{"compound": "KTiF5", "space_group": "Immm", "method": "LDA", "remark": "doubtful", "electron effective mass [m_e]": 3.28}
{"compound": "RbNa2CuO2", "space_group": "I4/mmm", "method": "TASK", "remark": "doubtful", "electron effective mass [m_e]": 0.86}
{"compound": "Ca3Hf2ZrN6", "space_group": "C2/m", "method": "r2SCAN+SOC", "remark": "doubtful", "electron effective mass [m_e]": 0.29}
{"compound": "NaInS2", "space_group": "P-3m1", "method": "TASK", "electron effective mass [m_e]": 0.59}
{"compound": "Al5P3As2", "space_group": "Cm", "method": "HSE06", "remark": "doubtful", "electron effective mass [m_e]": 0.31}
{"compound": "RbCs2TeF", "space_group": "P4/mmm", "method": "PBEsol", "electron effective mass [m_e]": 0.28}
{"compound": "Au2HgGeS2Se2", "space_group": "C2", "method": "r²SCAN", "electron effective mass [m_e]": 0.41}
{"compound": "RbLi2AsBr6", "space_group": "R-3", "method": "r²SCAN", "electron effective mass [m_e]": 1.00}
{"compound": "ScAl2GaN4", "space_group": "Pmm2", "method": "PBEsol", "electron effective mass [m_e]": 0.51}
{"compound": "SnSi4C5", "space_group": "I-4", "method": "HLE17", "remark": "doubtful", "electron effective mass [m_e]": 0.35}
{"compound": "Ag4I3Br", "space_group": "I-42m", "method": "r2SCAN+D3(BJ)", "electron effective mass [m_e]": 0.21}
{"compound": "CdPb3S3Se", "space_group": "Pmmm", "method": "mBEEF", "remark": "doubtful: the gap is so narrow that the bands may be inverted", "electron effective mass [m_e]": 0.28}
{"compound": "Ba3Mg2CdO6", "space_group": "C2", "method": "r²SCAN", "electron effective mass [m_e]": 0.47}
{"compound": "B7P2As3Sb2", "space_group": "R3m", "method": "PBEsol", "remark": "doubtful: the gap is so narrow that the bands may be inverted", "electron effective mass [m_e]": 0.33}
{"compound": "CdIn2SiO6", "space_group": "R3", "method": "HSE06", "electron effective mass [m_e]": 0.25}
{"compound": "MgZn4Se5", "space_group": "R3m", "method": "PBEsol", "electron effective mass [m_e]": 0.11}